Calculated properties

At the rev-vdW-DF2 level, Pt substituting for Ca (Pt_Ca) in calcium metagermanate perovskite in Pnma (1 in 8) (remark: doubtful: it includes the strain energy of another functional's geometry) shows an energy of substitution of 8.55 eV. At the vdW-DF2 level, a (100)-oriented AuCu2NiSn2 surface in C2/m (19.5 Å film) shows an E_vac − EF of 4.72 eV. At the sX-LDA level, the (110) surface of LiMgN in F-43m (3.5 Å film) (remark: doubtful: it includes the strain energy of another functional's geometry) shows a surface energy σ of 1.47 J/m2. According to r²SCAN, a neutral Bi vacancy in BaZn2Bi2 in I4/mmm (25-atom cell, from the pure elements) has a formation energy E_f of 0.98 eV. At the HSE12 level, Bi2SSe2 in Pnma shows a computed lowest direct bandgap of 1.893 eV. According to HSE, Zn3STe2 in Cc has a volumetric mass density of 5.210 g/cm³, an average nearest-neighbor distance of 2.461 Å, a lattice constant a of 7.227 Å, a lattice parameter b of 12.53 Å, a lattice constant c of 7.212 Å and a conventional-cell β of 109.3 °. According to HSE, a (10-10)-oriented SrAu2AgAl2 surface in P-3m1 (11.5 Å film) has an E_vac − EF of 4.22 eV. At the PET-OMAD-S (machine-learned potential) level, neutral Ga on the Si site (Ga_Si) in BaGa3Si in I4mm (45-atom cell, from the pure elements) shows a formation energy E_f of -0.34 eV. According to GGA-PBEsol, a (110)-oriented MnRhTe surface in F-43m (10.7 Å film) has an average nearest-neighbor distance of 2.559 Å, a slab thickness between the outermost nuclei of 8.871 Å and a shortest interatomic contact of 2.442 Å. According to HSE03, a 2D form of SbAt3 in R-3 (2 layers) has a computed lowest direct bandgap of 1.948 eV and a mh* (harmonic average over directions) of 1.338 m_e. According to r²SCAN, a (100)-oriented SrMgTiPt2 surface in I-4m2 (8.5 Å film) has an average nearest-neighbor distance of 2.660 Å, a slab thickness between the outermost nuclei of 6.710 Å and a shortest interatomic contact of 2.449 Å. At the r²SCAN level, a neutral Bi vacancy (V_Bi) (site 1 of 2) in Ca8AuBi5 in I-4 (28-atom cell) shows an average outward movement of the atoms coordinating the defect site of 0.156 Å and a maximum change in position of a host atom of 0.251 Å.